DFT results

amorphous HfO₂ surface with an OH density of 6.7 nm⁻², reaction C6H6N* + H2O → aniline + OH* at a full inhibitor layer of aniline (bound by aniline + OH* → C6H6N* + H2O; 4.2 per nm²), 1.19 nm² slab cell, gas phase at 10 Pa by transition-state theory on r2SCAN+rVV10 (remark: this method missed its lab check on layers' densities and losses; a higher saddle may lie on the way; one patch of a glass that a learned potential made) -> Arrhenius activation energy of the reaction from the adsorbed state at 250 °C 0.68 eV, log10 of the first-order pre-exponential factor for reaction of the adsorbed species in s⁻¹ at 250 °C 12.4, common logarithm of the forward reaction rate coefficient (per second, from the adsorbed state) at 250 °C 5.9, log10 of the reverse rate constant in s⁻¹ at 250 °C 8.8, log10 γ (γ = reaction probability per collision) at 250 °C -1.3
amorphous SiO₂ surface with an OH density of 4.1 nm⁻², reaction C8H18O3P* + H2 → OctPO3H2 + H* at a full inhibitor layer of octylphosphonic acid (bound by OctPO3H2 + OH* → PC8H18O3* + H2O; 4.1 per nm²), 1.45 nm² slab cell, gas phase at 10 Pa by transition-state theory on ωB97M-V//r2SCAN+rVV10 (remark: r2SCAN+rVV10 missed its lab check on layers' densities and losses; one patch of a glass that a learned potential made; the reference surface relaxed to a lower form; the slab has a lower form) -> Arrhenius activation energy of the reaction from the adsorbed state at 250 °C 1.82 eV, common logarithm of the forward reaction rate coefficient (per second, from the adsorbed state) at 250 °C -6.1, log10 of the reverse rate constant in s⁻¹ at 250 °C 6.0, kB T² d ln k_des/dT for the gaseous product at 250 °C 1.36 eV, log10 k_des (k_des in s⁻¹) for the gaseous product at 250 °C 8.4, log10 γ (γ = reaction probability per collision) at 250 °C -19.6
pristine Cu(111), reaction Ru(PhEt)(Et-chd) → Ru(Et-chd)* + PhEt* (Ru(PhEt)(Et-chd) = (1-ethyl-1,4-cyclohexadiene)(ethylbenzene)ruthenium) at a full inhibitor layer of butanethiol (bound by BuSH → C4H9S* + ½ H2; 6.1 per nm²), 1.48 nm² slab cell, gas phase at 10 Pa by transition-state theory on optB88-vdW//r2SCAN+rVV10 (remark: not checked against measurements; a surface atom is drawn up, over an unknown barrier; from a constrained structure, not a true saddle; its electronic state is in doubt; the top may be a constrained point on the way into the layer; with estimated vibrations) -> Arrhenius activation energy of the reaction from the adsorbed state at 250 °C 3.48 eV, common logarithm of the forward reaction rate coefficient (per second, from the adsorbed state) at 250 °C -17.7, log10 γ (γ = reaction probability per collision) at 250 °C -29.6
clean TiN(100), reaction Ru(EtCp)2 → C14H17Ru* + H* (by C-H scission, on the surface's metal atoms; Ru(EtCp)2 = bis(ethylcyclopentadienyl)ruthenium) at a full inhibitor layer of diethyl disulfide (bound by Et2S2 → 2 C2H5S*; 2.8 per nm²), 1.78 nm² slab cell, gas phase at 10 Pa by transition-state theory on rev-vdW-DF2//r2SCAN+rVV10 (remark: not checked against measurements; from a constrained structure, not a true saddle; its electronic state is in doubt; with estimated vibrations) -> Arrhenius activation energy of the reaction from the adsorbed state at 250 °C 2.77 eV, common logarithm of the forward reaction rate coefficient (per second, from the adsorbed state) at 250 °C -13.2, log10 γ (γ = reaction probability per collision) at 250 °C -27.2
pristine W(110), reaction [C4H9S]* + MoCl5 → Cl* + [C4H9S]MoCl4 at a full inhibitor layer of butanethiol (bound by BuSH → C4H9S* + ½ H2; 6.1 per nm²), 1.48 nm² slab cell, gas phase at 10 Pa by transition-state theory on optB88-vdW//r2SCAN+rVV10 (remark: not checked against measurements; each molecule is taken to wait as the bound ion; from a constrained structure, not a true saddle; the adsorbed precursor is ionized, so this holds only at about one per cell; the top may be a constrained point on the way into the layer; with estimated vibrations) -> Arrhenius activation energy of the reaction from the adsorbed state at 400 °C 3.48 eV, common logarithm of the forward reaction rate coefficient (per second, from the adsorbed state) at 400 °C -14.3
pristine Ru(0001), reaction [C6H5O3P]H* + Ru(EtCp)2 → [C6H5O3P]Ru(EtCp)* + EtCpH (Ru(EtCp)2 = bis(ethylcyclopentadienyl)ruthenium) at a full inhibitor layer of phenylphosphonic acid (bound by PhPO3H2 → PC6H6O3* + ½ H2; 1.9 per nm²), 1.57 nm² slab cell, gas phase at 10 Pa by transition-state theory on r2SCAN+rVV10 (remark: not checked against measurements; from a constrained structure, not a true saddle; with estimated vibrations) -> Arrhenius activation energy of the reaction from the adsorbed state at 250 °C 0.88 eV, log10 of the first-order pre-exponential factor for reaction of the adsorbed species in s⁻¹ at 250 °C 12.8, common logarithm of the forward reaction rate coefficient (per second, from the adsorbed state) at 250 °C 4.3, log10 of the reverse rate constant in s⁻¹ at 250 °C 8.3, base-10 logarithm of the per-site forward rate in s⁻¹ at 250 °C, assuming no reverse reaction 1.2
NH₂/NH-terminated amorphous Si₃N₄ (4.3 NH₂/nm², 4.3 NH/nm²), reaction N-H* + MoCl5 → N-MoCl4* + HCl at a full inhibitor layer of phenol (bound by phenol → C6H5O* + H*; 1.7 per nm²), 1.16 nm² slab cell, gas phase at 10 Pa by transition-state theory on HSE06-D3(BJ)//r2SCAN+rVV10 (remark: not checked against measurements; its edge-sharing tetrahedra may be unusually reactive; one patch of a glass that a learned potential made; the slab has a lower form; with estimated vibrations) -> Arrhenius activation energy of the reaction from the adsorbed state at 400 °C 0.85 eV, common logarithm of the forward reaction rate coefficient (per second, from the adsorbed state) at 400 °C 6.9, log10 of the reverse rate constant in s⁻¹ at 400 °C 9.1, log10 γ (γ = reaction probability per collision) at 400 °C -0.1
a-MoO₃ surface (4.1 OH nm⁻²) representing the native oxide of molybdenum, reaction [C2H5O]* + HfCl4 → Cl* + [C2H5O]HfCl3 at a full inhibitor layer of ethanol (bound by EtOH + OH* → C2H5O* + H2O; 3.4 per nm²), 1.46 nm² slab cell, gas phase at 10 Pa by transition-state theory on rev-vdW-DF2//r2SCAN+rVV10 (remark: not checked against measurements; from a constrained structure, not a true saddle; one patch of a glass that a learned potential made; with estimated vibrations) -> Arrhenius activation energy of the reaction from the adsorbed state at 250 °C 1.04 eV, common logarithm of the forward reaction rate coefficient (per second, from the adsorbed state) at 250 °C 3.1, log10 of the reverse rate constant in s⁻¹ at 250 °C 9.8, log10 γ (γ = reaction probability per collision) at 250 °C -1.0